Hf2CSn (R3m), neutral vacancy on the hafnium sublattice (site 2 of 2), 28-atom host supercell / GGA-PBEsol / density of states within about 0.4 eV of the Fermi level: 0.335 states/eV per atom
Hf2FePdCu2Al2 (Pmm2), neutral vacancy on the hafnium sublattice, 32-atom host supercell / GGA-PBEsol / density of states within about 0.4 eV of the Fermi level: 0.651 states/eV per atom / net spin moment of the cell: 0.001 μB / largest spin moment on one atom: 1.284 μB
Pd3In (Pm-3m), rhenium incorporated on the palladium sublattice, substituted fraction x = 1/24 / WC / density of states within about 0.4 eV of the Fermi level: 0.676 states/eV per atom
CuAuAg7 (P312) / HISS / density of states within about 0.4 eV of the Fermi level: 0.207 states/eV per atom